Computed values

Mg6ZnO7 in R-3m, #166 (uniaxial strain ε = +2% along [11-20]) was studied in MS2, where its calculated direct gap Eg,dir equals 3.655 eV.
Within rSCAN, cubic CaTiO3 in Pm-3m is found to have a calculated direct gap Eg,dir of 2.804 eV. In the lab, CaTiO3 (orthorhombic perovskite, Pnma) shows a smallest direct gap of 3.5 eV (Gamma-Gamma, approximate).